Simulation summary

| Formula | Case | Functional | Remark | Result |
|---|---|---|---|---|
| free-standing wz-AlN(11-20) (bulk space group P6_3mc, thickness of 16 cation layers) | bare | r²SCAN+rVV10 | not checked against measurements | effective coordination number in cation layer 7 from the surface, averaged over both faces 4.0; effective coordination number in cation layer 8 from the surface, averaged over both faces 4.0 |
| unsupported 8-cation-layer Hf0.5Zr0.5O2 (001) slab cleaved from the monoclinic P21/c phase | Hf and Zr in alternate planes, in-plane lattice relaxed, with areas as cut, bare | r²SCAN+rVV10 | not checked against measurements | effective CN in cation plane 7, counted from the surface of higher vacuum energy 6.2; effective CN in cation plane 8, counted from the surface of higher vacuum energy 4.9 |
| substrate-free HfO2 film 8 cation layers thick, cut parallel to the (112) plane of the tetragonal P42/nmc crystal | indexed on a 3.6 × 3.6 × 5.2 Å cell, at +1.5% biaxial strain, bare | r²SCAN+rVV10 | not checked against measurements; it may have no barrier to the lower form; only metastable | effective CN in cation plane 7, counted from the surface of higher vacuum energy 7.5; effective CN in cation plane 8, counted from the surface of higher vacuum energy 4.9 |
| free-standing ZrO2 slab (parent phase: polar orthorhombic Pca21, orientation: (101), cation layers: 8) | polar axis c, with 2 H2O taken up on each face per 37 Å² cell | r²SCAN+rVV10 | not checked against measurements; it may have no barrier to the lower form; only metastable | effective coordination number (ECN) in cation layer 7, counting from the positively polarised face 6.4; effective coordination number (ECN) in cation layer 8, counting from the positively polarised face 5.9 |